formula & case & method & remark & result \\
\hline
zero-bias MIM junction of FE Hf$_{0.5}$Zr$_{0.5}$O$_{2}$(001) (Pca2_1) with Mo(110) on both sides & 8 cation planes thick, ordered alloy, bcc Mo strained to fit the film, abrupt single-domain model, polarization counted from cubic fluorite, with Ta in place of all the outermost cations and 1/2 O added for each outermost cation at its top interface, at the top electrode & TASK on r2SCAN+rVV10 geometries & the same calculation in r2SCAN+rVV10 missed its lab check; includes any change in the interface's bonding & switching-induced shift of the electron injection barrier (P away from minus toward the electrode) 0.83 eV \\
shorted PbTiO$_{3}$-based FeCAP (P4mm phase, (001) orientation) with Pt(001) electrodes & 17-cation-layer film, TiO$_{2}$ termination, biaxial epitaxial strain of -1%, fcc-Pt strained to the film lattice, abrupt monodomain model & RPBE on r2SCAN+rVV10 geometries & the same calculation in r2SCAN+rVV10 missed its lab check; includes any change in the interface's bonding & switching-induced shift of the electron injection barrier (P away from minus toward the electrode) 0.05 eV \\
a shorted capacitor of wurtzite AlN (0001) between V(110) electrodes & 8 cation planes thick, bcc V strained to fit the film, abrupt single-domain model & r2SCAN+rVV10 & this method missed its lab check; includes any change in the interface's bonding & switching-induced shift of the electron injection barrier (P away from minus toward the electrode) -1.14 eV; n-type Schottky barrier shift for P away from the electrode relative to P toward it, rescaled to a thick ferroelectric layer -1.09 eV; effective screening length -0.036 Å \\
a shorted capacitor of wurtzite AlN (0001) between W-ended WN(0001) electrodes & 8 cation planes thick, NiAs-type WN strained to fit the film, abrupt single-domain model & LDA on r2SCAN+rVV10 geometries & the same calculation in r2SCAN+rVV10 missed its lab check; includes any change in the interface's bonding & switching-induced shift of the electron injection barrier (P away from minus toward the electrode) -0.71 eV \\
(0001)-oriented wurtzite GaN between short-circuited (110)-oriented WSi$_{2}$ electrodes & 8 cation planes thick, tetragonal WSi2 strained to fit the film, abrupt single-domain model & RPBE on r2SCAN+rVV10 geometries & the same calculation in r2SCAN+rVV10 missed its lab check; the electrode is strained by up to 6.1%; an electrode reconstructed; includes any change in the interface's bonding & switching-induced shift of the electron injection barrier (P away from minus toward the electrode) -0.86 eV \\
zero-bias MIM junction of FE Hf$_{0.5}$Zr$_{0.5}$O$_{2}$(001) (Pca2_1) with W(110) on both sides & 8 cation planes thick, ordered alloy, bcc W strained to fit the film, abrupt single-domain model, polarization counted from cubic fluorite, with 1/2 O added for each outermost cation at its top interface, at the top electrode & TASK on r2SCAN+rVV10 geometries & the same calculation in r2SCAN+rVV10 missed its lab check; includes any change in the interface's bonding & switching-induced shift of the electron injection barrier (P away from minus toward the electrode) 0.34 eV \\
w-Al$_{0.86}$Sc$_{0.14}$N(0001) capacitor (Cu(111) electrodes, shorted, V = 0) & 8 cation layers, ordered zigzag chains of the minority cation, mismatch taken up by straining the fcc Cu, abrupt interfaces, no domain walls & r2SCAN+rVV10 & this method missed its lab check; includes any change in the interface's bonding & switching-induced shift of the electron injection barrier (P away from minus toward the electrode) 0.10 eV; n-type Schottky barrier shift for P away from the electrode relative to P toward it, rescaled to a thick ferroelectric layer 0.10 eV; effective screening length 0.004 Å \\
TaN/Al$_{0.67}$Sc$_{0.33}$N/TaN stack in short circuit ((0001)-oriented wurtzite film, N-terminated (111) electrodes) & 8 cation layers, ordered alloy whose minority cations form zigzag chains, rocksalt TaN pseudomorphic to the film, single ferroelectric domain, abrupt junctions & PBEsol with a finer k-mesh on r2SCAN+rVV10 geometries & the same calculation in r2SCAN+rVV10 missed its lab check; the electrode is strained by up to 5.4%; an electrode reconstructed; includes any change in the interface's bonding & switching-induced shift of the electron injection barrier (P away from minus toward the electrode) 0.06 eV \\
ferroelectric orthorhombic (Pca2_1) ZrO$_{2}$ (001) film sandwiched between short-circuited NiO$_{2}$-terminated LaNiO$_{3}$(001) electrodes & 8 cation planes thick, cubic perovskite LaNiO3 strained to fit the film, abrupt single-domain model, polarization counted from cubic fluorite & LDA on r2SCAN+rVV10 geometries & the same calculation in r2SCAN+rVV10 missed its lab check; the electrode is strained by up to 5.7%; an electrode reconstructed; carriers spilled into the film in r2SCAN+rVV10, so barriers and fields reflect a pinned band edge, not the interface; includes any change in the interface's bonding & switching-induced shift of the electron injection barrier (P away from minus toward the electrode) 0.21 eV \\
w-Al$_{0.67}$Sc$_{0.33}$N(0001) capacitor (Mo(110) electrodes, shorted, V = 0) & 10 cation layers thick, ordered alloy with zigzag minority-cation chains, bcc Mo strained to match the film, abrupt interfaces, single domain & PBEsol on r2SCAN+rVV10 geometries & the same calculation in r2SCAN+rVV10 missed its lab check; includes any change in the interface's bonding & switching-induced shift of the electron injection barrier (P away from minus toward the electrode) -0.36 eV \\
a shorted capacitor of polar (Pca21) HfO2 (001) between Ru(0001) electrodes & 8 cation planes thick, hcp Ru strained to fit the film, abrupt single-domain model, polarization counted from cubic fluorite & PBEsol on r2SCAN+rVV10 geometries & the same calculation in r2SCAN+rVV10 missed its lab check; the electrode is strained by up to 6.4%; includes any change in the interface's bonding & switching-induced shift of the electron injection barrier (P away from minus toward the electrode) -0.19 eV \\
a shorted capacitor of tetragonal (P4mm) PbTiO3 (001) between SrO-ended SrRuO3(001) electrodes & 17 cation planes thick, ending in TiO2, cubic perovskite SrRuO3 strained to fit the film, abrupt single-domain model, with Zr in place of all the outermost cations at its top interface, at the top electrode & r2SCAN+rVV10 & this method missed its lab check; sensitive to spin; a band edge is near the Fermi level in r2SCAN+rVV10, so carriers may spill into the film; carriers spilled into the film in r2SCAN+rVV10, so barriers and fields reflect a pinned band edge, not the interface; includes any change in the interface's bonding & switching-induced shift of the electron injection barrier (P away from minus toward the electrode) 0.73 eV; n-type Schottky barrier shift for P away from the electrode relative to P toward it, rescaled to a thick ferroelectric layer 1.06 eV; effective screening length 0.051 Å \\
shorted ferroelectric capacitor with P4mm PbTiO$_{3}$(001) meeting the terminal Rh plane of RhAl(001) at both interfaces & 16 cation planes thick, ending in TiO2 below and PbO above, CsCl-type RhAl strained to fit the film, abrupt single-domain model, at the top electrode & RPBE on r2SCAN+rVV10 geometries & the same calculation in r2SCAN+rVV10 missed its lab check; the electrode is strained by up to 7.8%; carriers spilled into the film in r2SCAN+rVV10, so barriers and fields reflect a pinned band edge, not the interface; includes any change in the interface's bonding & switching-induced shift of the electron injection barrier (P away from minus toward the electrode) 0.17 eV \\
zero-bias MIM junction of FE Hf$_{0.5}$Zr$_{0.5}$O$_{2}$(111) (Pca2_1) with Ru(0001) on both sides & 6 cation planes thick, ordered alloy, hcp Ru strained to fit the film, abrupt single-domain model, polarization counted from cubic fluorite, with Si in place of all the outermost cations at its top interface, at the bottom electrode & PBEsol on r2SCAN+rVV10 geometries & the same calculation in r2SCAN+rVV10 missed its lab check; includes any change in the interface's bonding & switching-induced shift of the electron injection barrier (P away from minus toward the electrode) -0.10 eV \\
(0001)-oriented wurtzite GaN between short-circuited (110)-oriented NiAl electrodes & monodomain ferroelectric 8 cation layers thick, CsCl-type NiAl constrained to its in-plane lattice, abrupt interfaces & RPBE on r2SCAN+rVV10 geometries & the same calculation in r2SCAN+rVV10 missed its lab check; a band edge is near the Fermi level in r2SCAN+rVV10, so carriers may spill into the film; includes any change in the interface's bonding & switching-induced shift of the electron injection barrier (P away from minus toward the electrode) -0.78 eV \\
polar Pca2_1 ZrO$_{2}$(001) slab between the Zr faces of two ZrN(111) electrodes shorted together & 8 cation layers, rock-salt ZrN strained to match the film, abrupt interfaces, single domain, polarization referenced to cubic fluorite & RPBE on r2SCAN+rVV10 geometries & the same calculation in r2SCAN+rVV10 missed its lab check; the electrode is strained by up to 6.2%; a band edge is near the Fermi level in r2SCAN+rVV10, so carriers may spill into the film; includes any change in the interface's bonding & switching-induced shift of the electron injection barrier (P away from minus toward the electrode) 0.31 eV \\